- Zr₄V₃CrGe₄ (#12), at a pressure of 15 GPa: DFT (r2SCAN) DOS within ~0.4 eV of EF 0.425 states/eV per atom
- Rb₂MgGeTe₄ (#121): HISS calculated minimum vertical band gap 2.066 eV, harmonic average of the effective mass of holes over crystal directions 0.693 m₀
- rock-salt HfC (Fm-3m): HISS+SOC atomic volume 12 Å³ per atom
- MgZn2O3 (P3m1): rSCAN atomic volume 12 Å³ per atom